Simulation summary

Formula & Symmetry & Functional & Result \\
\hline
Sb11S18 & P1 & r2SCAN+rVV10 & electrons per atom (filled shells, Sb 5s) 1.8; band centre from the Fermi level (filled shells, Sb 5s) -8.62 eV; electrons per atom (filled shells, Sb 5p) 2.4; electrons per atom (filled shells, S 3p) 4.6; band centre from the Fermi level (filled shells, S 3p) -2.84 eV \\
La3Ga5NbO14 & C2 & DFT-r2SCAN & electrons per atom (filled shells, La 5d) 1.1; band centre from the valence band top (filled shells, La 5d) -5.59 eV; electrons per atom (filled shells, La 4f) 0.2; band centre from the valence band top (filled shells, La 4f) -4.76 eV; electrons per atom (filled shells, Ga 4s) 0.5; band centre from the valence band top (filled shells, Ga 4s) -8.42 eV \\
RuKCs2F6 & Fm-3m & DFT-r2SCAN & electrons per atom (filled shells, F 2p) 5.7; band centre from the valence band top (filled shells, F 2p) -5.10 eV \\
Am3Cr4LaO12 & Pm & r2SCAN+U & electrons per atom (filled shells, La 5d) 1.2; band centre from the valence band top (filled shells, La 5d) -4.66 eV; electrons per atom (filled shells, La 4f) 0.2; band centre from the valence band top (filled shells, La 4f) -3.51 eV; electrons per atom (filled shells, Cr 3d) 4.1; band centre from the valence band top (filled shells, Cr 3d) -3.28 eV \\
CuSc2Tm & Pnma & DFT-r2SCAN & electrons per atom (filled shells, Tm 5d) 2.3; band centre from the Fermi level (filled shells, Tm 5d) -1.31 eV; electrons per atom (filled shells, Sc 3d) 1.8; band centre from the Fermi level (filled shells, Sc 3d) -1.12 eV; electrons per atom (filled shells, Cu 3d) 9.6; band centre from the Fermi level (filled shells, Cu 3d) -3.52 eV \\
AuPt2La6N & P21/c & DFT-r2SCAN & electrons per atom (filled shells, La 5d) 2.0; band centre from the Fermi level (filled shells, La 5d) -1.98 eV; electrons per atom (filled shells, La 4f) 0.2; band centre from the Fermi level (filled shells, La 4f) -2.15 eV; electrons per atom (filled shells, Pt 5d) 8.9; band centre from the Fermi level (filled shells, Pt 5d) -3.43 eV \\
W3Ta & Cm & DFT-r2SCAN & electrons per atom (filled shells, Ta 5d) 4.0; band centre from the Fermi level (filled shells, Ta 5d) -2.43 eV; electrons per atom (filled shells, W 5d) 4.9; band centre from the Fermi level (filled shells, W 5d) -2.65 eV \\
CoCu7Sr2Ba6O24 & Pmm2 & DFT-r2SCAN & electrons per atom (filled shells, Ba 5p) 5.9; band centre from the Fermi level (filled shells, Ba 5p) -9.79 eV; electrons per atom (filled shells, Cu 3d) 9.0; band centre from the Fermi level (filled shells, Cu 3d) -3.25 eV; electrons per atom (filled shells, Co 3d) 6.8; band centre from the Fermi level (filled shells, Co 3d) -4.54 eV \\
tetragonal dimagnesium cobalt pentahydride & - & DFT-r2SCAN & electrons per atom (filled shells, Co 3d) 8.2; band centre from the valence band top (filled shells, Co 3d) -2.53 eV; electrons per atom (filled shells, H 1s) 1.4; band centre from the valence band top (filled shells, H 1s) -5.78 eV \\
AlInSrTe4 & P4/nbm & r2SCAN+rVV10 & electrons per atom (filled shells, In 5s) 1.1; band centre from the valence band top (filled shells, In 5s) -5.52 eV; electrons per atom (filled shells, In 5p) 1.7; electrons per atom (filled shells, Al 3p) 1.9; electrons per atom (filled shells, Te 5s) 1.7; band centre from the valence band top (filled shells, Te 5s) -10.36 eV \\
Pd2La6N & P21/c & DFT-r2SCAN & electrons per atom (filled shells, N 2p) 3.9; band centre from the Fermi level (filled shells, N 2p) -3.24 eV \\
Pt3Pd2Ti3 & Immm & DFT-r2SCAN & electrons per atom (filled shells, Ti 3d) 2.8; band centre from the Fermi level (filled shells, Ti 3d) -2.69 eV; electrons per atom (filled shells, Pd 4d) 9.2; band centre from the Fermi level (filled shells, Pd 4d) -3.49 eV; electrons per atom (filled shells, Pt 5d) 8.9; band centre from the Fermi level (filled shells, Pt 5d) -4.11 eV \\
Ga2In2Au & P4/mbm & DFT-r2SCAN & electrons per atom (filled shells, Ga 4s) 1.2; band centre from the Fermi level (filled shells, Ga 4s) -6.05 eV; electrons per atom (filled shells, Ga 4p) 2.1; band centre from the Fermi level (filled shells, Ga 4p) -3.87 eV \\
Bi2Sn2In3 & Immm & r2SCAN+rVV10 & electrons per atom (filled shells, In 5s) 1.5; band centre from the Fermi level (filled shells, In 5s) -4.37 eV; electrons per atom (filled shells, In 5p) 1.5; electrons per atom (filled shells, Sn 5s) 1.6; band centre from the Fermi level (filled shells, Sn 5s) -6.59 eV; electrons per atom (filled shells, Sn 5p) 2.3 \\
strontium dioxide & Immm & DFT-r2SCAN & electrons per atom (filled shells, O 2p) 4.7; band centre from the valence band top (filled shells, O 2p) -3.04 eV \\
Ga7InCa2 & P-4m2 & DFT-r2SCAN & electrons per atom (filled shells, Ga 4p) 2.3; band centre from the Fermi level (filled shells, Ga 4p) -3.68 eV \\
Ba6PoSe5 & C2/m & r2SCAN+rVV10 & electrons per atom (filled shells, Ba 5p) 6.0; band centre from the valence band top (filled shells, Ba 5p) -12.25 eV; electrons per atom (filled shells, Po 6p) 5.4; band centre from the valence band top (filled shells, Po 6p) -0.61 eV; electrons per atom (filled shells, Se 4p) 5.5; band centre from the valence band top (filled shells, Se 4p) -1.09 eV \\
Sr2CuTeO6 & I4/m & DFT-r2SCAN & electrons per atom (filled shells, O 2p) 5.2; band centre from the valence band top (filled shells, O 2p) -2.83 eV \\
Ac2Tl3SbTe6 & C2/m & r2SCAN+rVV10 & electrons per atom (filled shells, Sb 5s) 1.9; band centre from the valence band top (filled shells, Sb 5s) -8.68 eV; electrons per atom (filled shells, Sb 5p) 2.6; electrons per atom (filled shells, Te 5s) 1.7; band centre from the valence band top (filled shells, Te 5s) -10.54 eV; electrons per atom (filled shells, Te 5p) 4.4 \\
Pt6Ni3La2Ca & R-3m & DFT-r2SCAN & electrons per atom (filled shells, La 5d) 2.3; band centre from the Fermi level (filled shells, La 5d) -3.24 eV; electrons per atom (filled shells, La 4f) 0.2; band centre from the Fermi level (filled shells, La 4f) -2.41 eV; electrons per atom (filled shells, Ni 3d) 8.9; band centre from the Fermi level (filled shells, Ni 3d) -1.55 eV \\
Al2GaLa & Cmcm & DFT-r2SCAN & electrons per atom (filled shells, La 5d) 2.4; band centre from the Fermi level (filled shells, La 5d) -1.90 eV; electrons per atom (filled shells, La 4f) 0.1; band centre from the Fermi level (filled shells, La 4f) -1.29 eV; electrons per atom (filled shells, Ga 4s) 1.1; band centre from the Fermi level (filled shells, Ga 4s) -6.00 eV \\
Am4Mn3NiO12 & P-1 & r2SCAN+U & electrons per atom (filled shells, Ni 3d) 8.2; band centre from the Fermi level (filled shells, Ni 3d) -4.34 eV; electrons per atom (filled shells, Mn 3d) 4.9; band centre from the Fermi level (filled shells, Mn 3d) -4.83 eV; electrons per atom (filled shells, Am 6d) 1.1; band centre from the Fermi level (filled shells, Am 6d) -4.87 eV \\
SnFeYLa2 & P4/mmm & DFT-r2SCAN & electrons per atom (filled shells, Fe 3d) 7.0; band centre from the Fermi level (filled shells, Fe 3d) -1.67 eV; electrons per atom (filled shells, Sn 5s) 1.4; band centre from the Fermi level (filled shells, Sn 5s) -6.76 eV; electrons per atom (filled shells, Sn 5p) 3.2; band centre from the Fermi level (filled shells, Sn 5p) -1.43 eV \\
CoLaN & P42/mmc & DFT-r2SCAN & electrons per atom (filled shells, La 5d) 1.9; band centre from the Fermi level (filled shells, La 5d) -2.73 eV; electrons per atom (filled shells, La 4f) 0.2; band centre from the Fermi level (filled shells, La 4f) -2.02 eV; electrons per atom (filled shells, Co 3d) 7.6; band centre from the Fermi level (filled shells, Co 3d) -2.22 eV \\